DFT results

Q: What does r2SCAN on HSE06 geometries give for Mn_Ga-Li_Ga in GaN (charge 0, spin 1, about Cs symmetry, nucleus: Mn with 4 N at 1.71 to 1.84 Å, part of the defect and with the most spin) (remark: transition-metal guests' couplings missed their lab check; the orbital term is left out, and may be large)?
A: The isotropic ⁵⁵Mn hyperfine coupling a is -60.7 MHz and the axial ⁵⁵Mn hyperfine coupling b (A∥ = a + 2b) is -22.7 MHz.